Computed values

Compound & System & Theory & Remark & ¹⁷O C_Q [MHz] \\
\hline
glassy InGaZnO$_4$ & O atom (bonded to 2 In and 1 Ga at 1.86 to 2.14 Å), sample 8, generated by quenching, no defect introduced & LAK on r2SCAN geometries & such values missed their lab check; a learned potential made the glass & 3.98 \\